Calculated properties

In-Ga-Zn oxide (amorphous, 3:1:1 metal atomic ratio), O atom (bonded to 2 In and 1 Ga; to 3 In and 1 Ga without the defect; 3.18 Å from the defect) at interstitial H (charge +1; as a hydroxyl; nearest metals Zn at 2.3 Å, Zn at 2.5 Å, In at 2.6 Å, In at 2.8 Å and In at 2.8 Å) by LAK on r2SCAN geometries (remark: such values missed their lab check; a learned potential made the glass; includes a lasting rearrangement of the glass) -> ¹⁷O QCC (C_Q) 4.33 MHz
amorphous Ga₂O₃ (a-Ga₂O₃), O atom (bonded to 3 Ga; 3.32 Å from the defect) at interstitial H (charge +1; as a hydroxyl; nearest metals Ga at 2.4 Å, Ga at 2.5 Å, Ga at 2.7 Å, Ga at 3.0 Å and Ga at 3.5 Å) by LAK on r2SCAN geometries (remark: such values missed their lab check; a learned potential made the glass; includes a lasting rearrangement of the glass) -> ¹⁷O QCC (C_Q) 4.63 MHz
amorphous indium-gallium oxide (2:1 In:Ga), O atom (bonded to 1 In and 3 Ga; 2.66 Å from the defect) at an O vacancy holding two H (charge +2; as one H on metal and a hydroxyl; the missing O was bonded to 1 In and 2 Ga; nearest metals Ga at 2.0 Å, Ga at 2.1 Å, In at 2.4 Å, In at 3.0 Å and Ga at 3.7 Å) by r²SCAN (remark: such values missed their lab check; a learned potential made the glass) -> ¹⁷O QCC (C_Q) 2.18 MHz, asymmetry η_Q of the quadrupole coupling tensor 0.57
amorphous gallium-zinc oxide (2:1 Ga:Zn), O atom (bonded to 2 Ga and 1 Zn; 3.47 Å from the defect) at an O vacancy holding one H (charge +1; as H on metal; the missing O was bonded to 2 Ga and 1 Zn; nearest metals Zn at 1.7 Å, Ga at 1.8 Å, Ga at 3.1 Å, Ga at 3.3 Å and Ga at 3.3 Å) by HSE06 on r2SCAN geometries (remark: such values missed their lab check; a learned potential made the glass) -> ¹⁷O QCC (C_Q) 5.34 MHz
amorphous gallium-zinc oxide (1:2 Ga:Zn), O atom (bonded to 1 Ga and 3 Zn; 2.76 Å from the defect) at an O vacancy with one H 3.9 Å away (charge -1; as H on metal; the missing O was bonded to 1 Ga and 3 Zn; the metals nearest to the vacant site are Zn at 1.5 Å, Zn at 1.6 Å, Zn at 1.8 Å, Zn at 2.0 Å and Zn at 3.3 Å) by LAK on r2SCAN geometries (remark: such values missed their lab check; a learned potential made the glass; metals trap two of the electrons, and in HSE06 such forms are almost never as stable as charge +1) -> ¹⁷O QCC (C_Q) -1.77 MHz
In-Ga-Zn oxide (amorphous, 10:1:1 metal atomic ratio), O atom (bonded to 3 In; 3.36 Å from the defect) at an O vacancy (charge 0; the missing O was bonded to 3 In and 1 Zn; nearest metals In at 2.1 Å, In at 2.1 Å, Zn at 2.6 Å, In at 2.9 Å and Zn at 3.7 Å) by LAK on r2SCAN geometries (remark: such values missed their lab check; a learned potential made the glass) -> ¹⁷O QCC (C_Q) 2.89 MHz
amorphous indium-zinc oxide (1:2 In:Zn), O atom (bonded to 1 In and 3 Zn; 2.79 Å from the defect) at an O vacancy holding two H (charge 0; as two H on metals; the missing O was bonded to 2 In and 1 Zn; nearest metals Zn at 1.8 Å, In at 1.9 Å, In at 2.4 Å, In at 3.1 Å and Zn at 3.6 Å) by r²SCAN (remark: such values missed their lab check; a learned potential made the glass) -> ¹⁷O QCC (C_Q) -3.03 MHz, asymmetry η_Q of the quadrupole coupling tensor 0.57
amorphous indium-gallium oxide (1:2 In:Ga), O atom (bonded to 3 Ga; 2.99 Å from the defect) at interstitial H (charge +1; as a hydroxyl; nearest metals Ga at 2.3 Å, In at 2.7 Å, Ga at 3.1 Å, In at 3.3 Å and Ga at 3.3 Å) by HSE06 on r2SCAN geometries (remark: such values missed their lab check; a learned potential made the glass) -> ¹⁷O QCC (C_Q) 5.89 MHz
amorphous In-Ga-Zn oxide (In:Ga:Zn = 1:4:1), O atom (bonded to 1 In, 2 Ga and 1 Zn; to 2 Ga and 1 Zn without the defect; 2.54 Å from the defect) at an O vacancy (charge 0; the missing O was bonded to 1 In and 2 Ga; nearest metals Ga at 1.3 Å, In at 1.9 Å, Ga at 2.0 Å, Zn at 3.3 Å and Ga at 3.4 Å) by HSE06 on r2SCAN geometries (remark: such values missed their lab check; a learned potential made the glass) -> ¹⁷O QCC (C_Q) -3.63 MHz
amorphous gallium-zinc oxide (1:1 Ga:Zn), O atom (bonded to 2 Ga and 2 Zn at 1.92 to 2.35 Å), undefected host, quenched structure no. 5 by r²SCAN (remark: such values missed their lab check; a learned potential made the glass) -> ¹⁷O QCC (C_Q) -2.17 MHz, asymmetry η_Q of the quadrupole coupling tensor 0.57
amorphous In₂O₃ (a-In₂O₃), O atom (bonded to 4 In at 2.18 to 2.38 Å), undefected host, quenched structure no. 5 by r²SCAN (remark: such values missed their lab check; a learned potential made the glass) -> ¹⁷O QCC (C_Q) 3.96 MHz, asymmetry η_Q of the quadrupole coupling tensor 0.20
amorphous gallium-zinc oxide (1:5 Ga:Zn), O atom (bonded to 3 Zn at 1.89 to 1.91 Å), undefected host, quenched structure no. 3 by r²SCAN (remark: such values missed their lab check; a learned potential made the glass) -> ¹⁷O QCC (C_Q) 4.74 MHz, asymmetry η_Q of the quadrupole coupling tensor 0.32
amorphous gallium-zinc oxide (5:1 Ga:Zn), O atom (bonded to 3 Ga; 2.60 Å from the defect) (the lower in coupling of 2 such) at an O vacancy with one H 2.4 Å away (charge -1; as H on metal; the missing O was bonded to 2 Ga and 1 Zn; the metals nearest to the vacant site are Ga at 1.5 Å, Zn at 1.7 Å, Ga at 2.1 Å, Ga at 2.6 Å and Ga at 2.9 Å) by LAK on r2SCAN geometries (remark: such values missed their lab check; a learned potential made the glass; metals trap two of the electrons) -> ¹⁷O QCC (C_Q) 5.76 MHz
amorphous In-Zn oxide (In:Zn = 1:3), O atom (bonded to 1 In and 3 Zn; 2.73 Å from the defect) at an O vacancy holding two H (charge 0; as two H on metals; the missing O was bonded to 1 In and 3 Zn; nearest metals In at 2.0 Å, Zn at 2.1 Å, Zn at 2.1 Å, Zn at 2.3 Å and In at 3.3 Å) by HSE06 on r2SCAN geometries (remark: such values missed their lab check; a learned potential made the glass) -> ¹⁷O QCC (C_Q) -1.59 MHz
amorphous indium-gallium oxide (1:1 In:Ga), O atom (bonded to 2 In and 1 Ga; 3.52 Å from the defect) at an O vacancy (charge 0; the missing O was bonded to 2 In and 2 Ga; nearest metals In at 2.0 Å, Ga at 2.0 Å, Ga at 2.4 Å, In at 2.9 Å and In at 3.4 Å) by r²SCAN (remark: such values missed their lab check; a learned potential made the glass) -> ¹⁷O QCC (C_Q) 6.15 MHz, asymmetry η_Q of the quadrupole coupling tensor 0.01
amorphous indium-zinc oxide (5:1 In:Zn), O atom (bonded to 3 In and 1 Zn at 2.04 to 2.24 Å), undefected host, quenched structure no. 5 by HSE06 on r2SCAN geometries (remark: such values missed their lab check; a learned potential made the glass) -> ¹⁷O QCC (C_Q) 3.35 MHz
amorphous In-Ga-Zn oxide (In:Ga:Zn = 3:2:1), O atom (bonded to 3 In; to 4 In without the defect; 2.40 Å from the defect) at an O vacancy holding two H (charge +2; as one H on metal and a hydroxyl; the missing O was bonded to 2 In, 1 Ga and 1 Zn; nearest metals Zn at 1.8 Å, Ga at 1.9 Å, In at 2.8 Å, In at 2.8 Å and In at 3.2 Å) by LAK on r2SCAN geometries (remark: such values missed their lab check; a learned potential made the glass; the sign means little, as η is near 1) -> ¹⁷O QCC (C_Q) -4.40 MHz
amorphous indium-gallium oxide (1:5 In:Ga), O atom (of a hydroxyl; neighbours Ga at 1.98 Å (which has 5 O), In at 2.11 Å (4 O); H at 0.984 Å; 0.98 Å from the defect) at interstitial H (charge -1; as a hydroxyl; nearest metals Ga at 2.4 Å, In at 2.6 Å, Ga at 2.6 Å, Ga at 2.9 Å and In at 3.2 Å) by r²SCAN (remark: such values missed their lab check; a learned potential made the glass; metals trap two of the electrons, and in HSE06 such forms are almost never as stable as charge +1; includes a lasting rearrangement of the glass; the sign means little, as η is near 1) -> ¹⁷O QCC (C_Q) -5.31 MHz, asymmetry η_Q of the quadrupole coupling tensor 0.96
amorphous In-Ga-Zn oxide (In:Ga:Zn = 1:2:1), O atom (neighbours Ga at 1.80 Å (which has 5 O), In at 2.13 Å (5 O), In at 2.25 Å (4 O); 3.41 Å from the defect) at an O vacancy with one H 3.9 Å away (charge -1; as H on metal; the missing O was bonded to 2 Ga and 1 Zn; the metals nearest to the vacant site are Ga at 1.3 Å, Ga at 2.1 Å, In at 2.1 Å, Ga at 3.3 Å and Ga at 3.4 Å) by r²SCAN (remark: such values missed their lab check; a learned potential made the glass; metals trap two of the electrons, and in HSE06 such forms are almost never as stable as charge +1) -> ¹⁷O QCC (C_Q) 3.52 MHz, asymmetry η_Q of the quadrupole coupling tensor 0.67
In-Ga-Zn oxide (amorphous, 3:1:2 metal atomic ratio), O atom (bonded to 2 In and 1 Ga; 3.32 Å from the defect) at an O vacancy with one H 2.8 Å away (charge -1; as H on metal; the missing O was bonded to 1 In, 1 Ga and 2 Zn; the metals nearest to the vacant site are Ga at 1.5 Å, In at 1.8 Å, Zn at 2.7 Å, Zn at 2.9 Å and Zn at 3.0 Å) by r²SCAN (remark: such values missed their lab check; a learned potential made the glass; it may ionize in a larger cell; metals trap two of the electrons, and in HSE06 such forms are almost never as stable as charge +1) -> ¹⁷O QCC (C_Q) 5.71 MHz, asymmetry η_Q of the quadrupole coupling tensor 0.09
In-Ga-Zn oxide (amorphous, 2:3:1 metal atomic ratio), O atom (bonded to 1 In and 2 Ga at 1.82 to 2.17 Å), undefected host, quenched structure no. 6 by r²SCAN (remark: such values missed their lab check; a learned potential made the glass) -> ¹⁷O QCC (C_Q) 4.94 MHz, asymmetry η_Q of the quadrupole coupling tensor 0.25
In-Ga-Zn oxide (amorphous, 4:1:1 metal atomic ratio), O atom (bonded to 2 In and 1 Ga at 1.84 to 2.06 Å), undefected host, quenched structure no. 6 by HSE06 on r2SCAN geometries (remark: such values missed their lab check; a learned potential made the glass) -> ¹⁷O QCC (C_Q) 5.51 MHz
amorphous In-Zn oxide (In:Zn = 1:5), O atom (bonded to 2 In and 2 Zn; 3.70 Å from the defect) at an O vacancy (charge +2; the missing O was bonded to 4 Zn; nearest metals Zn at 1.9 Å, Zn at 1.9 Å, Zn at 2.1 Å, Zn at 2.3 Å and Zn at 3.4 Å) by r²SCAN (remark: such values missed their lab check; a learned potential made the glass; includes a lasting rearrangement of the glass) -> ¹⁷O QCC (C_Q) -2.46 MHz, asymmetry η_Q of the quadrupole coupling tensor 0.55
amorphous In-Ga-Zn oxide (In:Ga:Zn = 1:3:6), O atom (bonded to 2 Ga and 2 Zn; 2.59 Å from the defect) at an O vacancy holding one H (charge -1; as H on metal; the missing O was bonded to 1 Ga and 3 Zn; nearest metals Zn at 1.7 Å, Ga at 1.8 Å, Zn at 2.1 Å, Zn at 2.1 Å and Ga at 3.4 Å) by LAK on r2SCAN geometries (remark: such values missed their lab check; a learned potential made the glass; it may ionize in a larger cell; metals trap two of the electrons, and in HSE06 such forms are almost never as stable as charge +1) -> ¹⁷O QCC (C_Q) -2.26 MHz